Calculated properties

## CsCl-type ruthenium aluminide
DFT (r2SCAN) results
compression modulus: 222 GPa
lab value: bulk modulus 208 GPa

## β-KSiH3 (Pnma)
perturbation theory (r2SCAN) results
high-frequency dielectric constant ε_∞ used in the AMSET calculation: 3.8

## brownmillerite tetracalcium aluminoferrite
r2SCAN+U, with HSE06's ε∞ results
maximum electromechanical coupling coefficient k_t²: 0.8 %
g_33,max: 22.9 mV m/N
maximum energy harvesting figure of merit e31,f²/ε: 4.8 GPa
k²_max (thickness-shear mode): 2.6 %

## Sr2HfO4 (P4_2/ncm, #138)
r2SCAN0 results
high-frequency dielectric constant: 3.44
lowest Γ-point optical vibrational wavenumber: 44 cm-1
top of the phonon spectrum at Γ with the LO–TO correction applied: 846 cm-1

## Li3Nb4VO12 (P1, #1)
DFT (r2SCAN) results
remark: the magnetic order is undecided
net magnetization: 0.1 μB/atom

## Mg2TeSe (R3m)
r2SCAN+rVV10 results
theoretical Kane energy E_P of the lowest direct interband transition: 1.70 eV

## Co13Pt3 (P-6m2, #187)
DFT-PBEsol results
formation energy from the elements: 0.0 eV atom⁻¹

## CuIn3Se5 (P1, #1)
HSE06+D3 results
theoretical band gap: 1.3 eV
lab value: CuIn3Se5 (phase not stated): band gap 1.21 eV (298 K)

## MoAlSi (I4mm, #107)
r2SCAN+rVV10 results
density: 5.88 g/cm3
energy relative to competing phases: 110 meV per atom
cohesive energy: 5.17 eV atom⁻¹
electronic DOS g(E_F): 0.67 per eV per atom

## YNi2Ga5 (Immm, #71)
DFT-PBEsol results
net magnetization: 0.0 μB/atom

## La5Ni2Al3 (Cmcm, #63)
DFT (r2SCAN) results
electron-phonon resistivity at 300 K: 229 micro-ohm cm

## FeCrWO6 (P4_2nm, #102)
r2SCAN+U results
formation energy from the elements: -2.1 eV atom⁻¹